DFT results

We ran AM05 on TaRe [Pm-3m, cubic] and found that its formation energy from the elements is -0.40 eV atom⁻¹.

We ran DFT-r2SCAN on Y2CuAgSn [Amm2, orthorhombic] and found that its formation energy from the elements is -0.50 eV atom⁻¹.

We ran DFT-HSE06 on BaSrZnTeO6 [Cm, monoclinic] and found that its formation energy from the elements is -2.09 eV atom⁻¹.

When Tl2ThSnS4 [P2/m, monoclinic] is calculated with PET-MAD-S 1.6 (machine-learned potential), the formation energy from the elements is -1.16 eV atom⁻¹.

When AlSc2Hf [P4/mmm] is calculated with DFT-PBEsol, the formation energy from the elements is -0.23 eV atom⁻¹.

When YNi2Zn4 [I4/mmm, tetragonal] is calculated with DFT-PBEsol, the formation energy from the elements is -0.30 eV atom⁻¹.

We ran TPSS on Pd2GeSb [Pmc2_1, orthorhombic] (remark: doubtful: it includes the strain energy of another functional's geometry) and found that its formation energy from the elements is -0.38 eV atom⁻¹.

We ran DFT-HSE06 on Hg2Mg3ZnS4Se2 [Pm] and found that its formation energy from the elements is -1.00 eV atom⁻¹.